Simulation summary

## aluminium nitride (AlN), molybdenum replacing aluminum (MoAl), charge 0, spin 1/2, about Cs symmetry, nucleus: Al with 4 N at 1.86 to 1.90 Å, 3.23 Å from the atom with the most spin, mean of 2 alike
DD-PBE0 on HSE06 geometries results
remark: the ground state is unsure; the isotropic part lacks core polarization
a_iso(²⁷Al): 6.94 MHz
axial part b of the aluminum-27 hyperfine interaction (A∥ = A_iso + 2b): 1.02 MHz